When initially bare GaN(10-10), after replacing 2.0 N per nm² by 3 Br each (0.99 nm² cell) is calculated with r2SCAN+rVV10 (remark: from a provisional projection), the ⟨ICOHP⟩ of intact Ga–N back bonds, before modification, surface Ga sites taking up 1 added Br is -6.27 eV and the avg. ICOHP (Ga–N back bonds, intact), after modification, surface Ga bound to 1 added Br is -5.77 eV.